Calculations on cubic Li2PtSb [F-43m] with r2SCAN meta-GGA yield a CIELAB lightness L* of 51, a color coordinate a* of 40, a CIE 1976 b* coordinate of -8 and a chroma in the CIE L*a*b* colour space of 41.

Calculations on rhombohedral TlIn4I5 [R-3m] with r2SCAN+rVV10 shifted to the HSE06 gap yield a calculated absorption onset relative to the band gap of 0.06 eV, a lowest photon energy with direct absorption coefficient α_dir ≥ 10 μm⁻¹ of 2.69 eV, an optical absorption coefficient for vertical transitions at a wavelength of 589 nm of 3.2 per μm and a theoretical maximum power conversion efficiency of a 0.5 μm thick solar cell from direct absorption of 26.1 %.

With r2SCAN meta-GGA, we obtain for rhombohedral Li5H4F [R-3m] an energy offset between the first and second valence bands of 0.67 eV.

With r2SCAN+rVV10 shifted to the HSE06 gap, we obtain for Ba4Sb2O [I4mm] a refractive index extrapolated to infinite wavelength of 2.82, a high-frequency dielectric constant of 7.98, an index of refraction at 589 nm of 3.41, a Δn (long-wavelength limit) of 0.043, a refractive-index anisotropy at 589 nm of 0.571 and a lowest photon energy with direct absorption coefficient α_dir ≥ 1 μm⁻¹ of 1.19 eV.

Calculations on tetragonal PaSnN [P4/nmm] with r2SCAN meta-GGA yield a Pa 6d electron count per atom (filled states) of 2.2, a mean energy of the filled protactinium 6d states measured from the Fermi level of -4.08 eV, a Pa 5f electron count per atom (filled states) of 1.6, a mean energy of the filled protactinium 5f states measured from the Fermi level of -2.11 eV, a Sn 5s electron count per atom (filled states) of 1.4 and a mean energy of the filled tin 5s states measured from the Fermi level of -7.04 eV.

Calculations on Tl2BaP4O12 [I-4] with r2SCAN meta-GGA yield a rigidity modulus of 11.7 GPa, a tensile modulus of 30.5 GPa, a Poisson's ratio ν of 0.31, a theoretical density of 4.57 g cm⁻³, a bulk modulus of 25.9 GPa and an elastic anisotropy index Aᵁ of 1.0.

With r2SCAN meta-GGA, we obtain for ScMgPd [Cmcm] a Sc 3d partial density of states at the Fermi level per eV per Sc atom of 1.14 and a Pd 4d partial density of states at the Fermi level per eV per Pd atom of 0.11.

Calculations on triclinic C17H14CoN2O4 [P-1] with r2SCAN+rVV10 yield a N 2p electron count per atom (filled states) of 3.6, a band center ε_2p − E_VBM of occupied N states of -5.48 eV, a H 1s electron count per atom (filled states) of 0.7, a band center ε_1s − E_VBM of occupied H states of -6.18 eV, a Co 3d electron count per atom (filled states) of 7.2 and a band center ε_3d − E_VBM of occupied Co states of -1.89 eV.